HISS+SOC predicts that C6H5BrN2 (space group P-1) (at 1 GPa) has a computed bandgap energy of 3.4 eV.

GGA-PBEsol predicts that LaAu2Li2 (space group I4/mmm) (-0.8% biaxial strain in the (001) plane) has a computed bandgap energy of 0.0 eV.

PBEsol+DMFT predicts that Co2Al3 (space group I4/mmm) (at 1.5 GPa) has a computed bandgap energy of 0.0 eV.

revM11 gives MgCd2Hg2Se5 (space group I-4m2) (-0.8% biaxial strain in the (001) plane) (remark: doubtful: the k-mesh, or the interpolation on it, may be too coarse) a computed bandgap energy of 6.3 eV.

HSE gives Al5P2AsSb2 (space group Imm2) a computed bandgap energy of 1.3 eV.

HSE06+D3 gives copper(I) dicyanamide (space group Cmcm) (+2% uniaxial strain along [001], other dimensions held) a computed bandgap energy of 3.9 eV.

LDA gives Zr3HfO8 (space group Pmm2) (+1.5% shear strain between [100] and [010]) a computed bandgap energy of 4.0 eV.

LDA predicts that BaLaCuS2Se (space group Cmcm) has a computed bandgap energy of 1.2 eV.

r2SCAN+SOC predicts that Ta3O8 (space group Pmma) has a computed bandgap energy of 0.0 eV.

HSE gives ZnSnCl6 (space group R-3) (+1.5% biaxial strain in the (0001) plane) a computed bandgap energy of 3.1 eV.

GGA-PBEsol gives Pd2CrTe4 (space group C2/m) (spins 90° spiral) a computed bandgap energy of 0.0 eV.

r2SCAN+SOC gives Ti3Ga3Al2 (space group Pmmm) a computed bandgap energy of 0.0 eV.

vdW-DF-C09 predicts that BaIrRhO6 (space group P312) (at 4 GPa) has a computed bandgap energy of 0.0 eV.

HSE06+D3 gives C10H4Cl2N2S (space group P-1) (at 3 GPa) a computed bandgap energy of 2.0 eV.

GGA-PBEsol predicts that Nb5Mo4 (space group P-3m1) has a computed bandgap energy of 0.0 eV.

B3LYP gives arsenic selenide (space group C2/m) (at 4.5 GPa) a computed bandgap energy of 1.2 eV. Experimentally, As2Se3 (amorphous) at ambient pressure has an optical gap of 1.77 eV.

HISS gives Sc5PdIn4 (space group P4/mmm) a computed bandgap energy of 0.0 eV.

HSE06+D3 predicts that Nb2Re2S7Te (space group Pm) (+1.5% uniaxial strain along [010], other dimensions held) has a computed bandgap energy of 1.0 eV.

r2SCAN+rVV10 gives Y4P3Bi (space group Cmmm) a computed bandgap energy of 0.0 eV.

optB86b-vdW predicts that LaTaN2O (space group Fmmm) has a computed bandgap energy of 0.6 eV. Measurements on LaTaN2O (perovskite) find an optical gap of 2.0 eV (powder, 298 K, diffuse reflectance onset).

r²SCAN predicts that copper zinc tin sulfide (space group Fmm2) has a computed bandgap energy of 0.4 eV.

WC predicts that HfPdAu6 (space group C2) has a computed bandgap energy of 0.0 eV.

LDA predicts that UCr2 (space group Imma) has a computed bandgap energy of 0.0 eV.

GAM gives Ba2LaSbO6 (space group Fm-3m) (on the lattice of Ba2DySbO6) a computed bandgap energy of 4.4 eV.